Simulation summary

formula	space group	system	method	result
HfTaAg	P4/nmm	(001) surface, 9.6 Å film	r2SCAN	mean nearest-neighbor separation 2.878 Å; distance between the top and bottom atomic planes of the slab 7.991 Å; shortest interatomic distance d_min 2.828 Å
HgGa2Se2	C2/m	(010) surface plane, 3.7 Å thin film	PBEsol	mean nearest-neighbor separation 2.541 Å; distance between the top and bottom atomic planes of the slab 1.982 Å; shortest interatomic distance d_min 2.330 Å
AgSnBi	I4mm	(100) surface, 5.0 Å film	PBEsol	mean nearest-neighbor separation 2.918 Å; distance between the top and bottom atomic planes of the slab 3.124 Å; shortest interatomic distance d_min 2.818 Å
Ti2Co	I4/mmm	(001) surface plane, 9.5 Å thin film	PBEsol	mean nearest-neighbor separation 2.501 Å; distance between the top and bottom atomic planes of the slab 7.535 Å; shortest interatomic distance d_min 2.438 Å
V2WSi2	P4/mbm	(100) surface, 16.1 Å film	r2SCAN	mean nearest-neighbor separation 2.429 Å; distance between the top and bottom atomic planes of the slab 14.80 Å; shortest interatomic distance d_min 2.358 Å
NaInSi2O6	C2/c	(001) surface plane, 5.1 Å thin film	HSE06	mean nearest-neighbor separation 1.714 Å; distance between the top and bottom atomic planes of the slab 4.997 Å; shortest interatomic distance d_min 1.555 Å
In3AlAs4	P3m1	(11-20) surface plane, 10.5 Å thin film	HSE06	mean nearest-neighbor separation 2.554 Å; distance between the top and bottom atomic planes of the slab 9.115 Å; shortest interatomic distance d_min 2.408 Å
Sn2Se3	Pnma	(001) surface, 21.4 Å film	r2SCAN	mean nearest-neighbor separation 2.706 Å; distance between the top and bottom atomic planes of the slab 21.21 Å; shortest interatomic distance d_min 2.662 Å
Zr2InAl	P4/mmm	(110) surface plane, 8.6 Å thin film	r2SCAN	mean nearest-neighbor separation 2.959 Å; distance between the top and bottom atomic planes of the slab 6.650 Å; shortest interatomic distance d_min 2.912 Å
WMoS3Se	C2/m	nanosheet, 3-layer stack	r2SCAN+D3(BJ)	mean nearest-neighbor separation 2.421 Å; vertical height h between the lowest and highest atoms 15.89 Å; average spacing between neighboring layers 6.313 Å
ZrRh5In4	P4/mmm	(110) surface, 9.2 Å film	r2SCAN	mean nearest-neighbor separation 2.707 Å; distance between the top and bottom atomic planes of the slab 7.375 Å; shortest interatomic distance d_min 2.621 Å
paratellurite (tellurium dioxide)	-	(101) surface plane, 8.1 Å thin film	PBEsol	mean nearest-neighbor separation 1.906 Å; distance between the top and bottom atomic planes of the slab 6.875 Å; shortest interatomic distance d_min 1.865 Å
Ga2AlBAs4	Cm	(010) surface plane, 9.6 Å thin film	HSE06	mean nearest-neighbor separation 2.251 Å; distance between the top and bottom atomic planes of the slab 8.493 Å; shortest interatomic distance d_min 2.046 Å
BeHgS2	Pna21	(100) surface plane, 6.4 Å thin film	HSE06	mean nearest-neighbor separation 2.138 Å; distance between the top and bottom atomic planes of the slab 4.855 Å; shortest interatomic distance d_min 1.995 Å
NaFeF3	Pnma	(100) surface, 8.5 Å film	HSE06	mean nearest-neighbor separation 2.033 Å; distance between the top and bottom atomic planes of the slab 7.503 Å; shortest interatomic distance d_min 1.898 Å
Fe2Co3Ni2	R3m	(11-20) surface plane, 3.7 Å thin film	r2SCAN	mean nearest-neighbor separation 2.321 Å; distance between the top and bottom atomic planes of the slab 2.517 Å; shortest interatomic distance d_min 2.190 Å
AuBi	-	thin (10-10)-oriented layer, about 12 Å thick, with antimony in place of the outermost bismuth	PBEsol	mean nearest-neighbor separation 2.821 Å; vertical height h between the lowest and highest atoms 9.882 Å; substituent–host NN distance in the slab 2.842 Å
hexalithium uranate (Li6UO6)	R-3m	(10-11) surface plane, 10.3 Å thin film	HSE06	mean nearest-neighbor separation 1.925 Å; distance between the top and bottom atomic planes of the slab 8.536 Å; shortest interatomic distance d_min 1.876 Å
MnAu2Zn	-	(110) film, about 9 Å thick, with Pd for the outermost Au	PBEsol	mean nearest-neighbor separation 2.624 Å; vertical height h between the lowest and highest atoms 6.663 Å; substituent–host NN distance in the slab 2.556 Å
EuGa	C2/m	(001) surface plane, 10.5 Å thin film	PBEsol	mean nearest-neighbor separation 2.902 Å; distance between the top and bottom atomic planes of the slab 8.663 Å; shortest interatomic distance d_min 2.627 Å
Cs2AgRhF6	Fm-3m	(110) surface plane, 9.3 Å thin film	HSE06	mean nearest-neighbor separation 2.223 Å; distance between the top and bottom atomic planes of the slab 8.903 Å; shortest interatomic distance d_min 1.940 Å
Ti2VSn	P4/mmm	(110) surface plane, 4.7 Å thin film	PBEsol	mean nearest-neighbor separation 2.556 Å; distance between the top and bottom atomic planes of the slab 3.276 Å; shortest interatomic distance d_min 2.455 Å
InAl4As3Sb2	Cm	(010) surface plane, 6.3 Å thin film	HSE06	mean nearest-neighbor separation 2.506 Å; distance between the top and bottom atomic planes of the slab 4.912 Å; shortest interatomic distance d_min 2.419 Å
MgPb2S3	Immm	(001) surface plane, 12.2 Å thin film	HSE06	mean nearest-neighbor separation 2.685 Å; distance between the top and bottom atomic planes of the slab 10.13 Å; shortest interatomic distance d_min 2.459 Å
ScFe4P2	P42/mnm	(100) surface, 10.2 Å film	PBEsol	mean nearest-neighbor separation 2.292 Å; distance between the top and bottom atomic planes of the slab 9.637 Å; shortest interatomic distance d_min 2.203 Å
MgHgZnS3	Imm2	(100) surface plane, 7.9 Å thin film	HSE06	mean nearest-neighbor separation 2.373 Å; distance between the top and bottom atomic planes of the slab 6.489 Å; shortest interatomic distance d_min 2.295 Å
Hf2GaN	R-3m	(11-20) surface plane, 9.5 Å thin film	r2SCAN	mean nearest-neighbor separation 2.332 Å; distance between the top and bottom atomic planes of the slab 7.925 Å; shortest interatomic distance d_min 2.115 Å
Th2N2S	P-3m1	(11-20) surface plane, 4.0 Å thin film	HSE06	mean nearest-neighbor separation 2.325 Å; distance between the top and bottom atomic planes of the slab 1.996 Å; shortest interatomic distance d_min 2.177 Å
Zr2TiN	Immm	(010) surface plane, 8.1 Å thin film	r2SCAN	mean nearest-neighbor separation 2.139 Å; distance between the top and bottom atomic planes of the slab 6.450 Å; shortest interatomic distance d_min 1.948 Å
Nb3Se4	P63/m	(0001) surface plane, 5.1 Å thin film	r2SCAN	mean nearest-neighbor separation 2.549 Å; distance between the top and bottom atomic planes of the slab 4.042 Å; shortest interatomic distance d_min 2.506 Å
β-beryllium nitride	-	(10-10) surface plane, 4.9 Å thin film	HSE06	mean nearest-neighbor separation 1.626 Å; distance between the top and bottom atomic planes of the slab 3.847 Å; shortest interatomic distance d_min 1.517 Å
Li2AcBS4	I-42m	(100) surface plane, 9.5 Å thin film	HSE06	mean nearest-neighbor separation 2.179 Å; distance between the top and bottom atomic planes of the slab 8.876 Å; shortest interatomic distance d_min 1.921 Å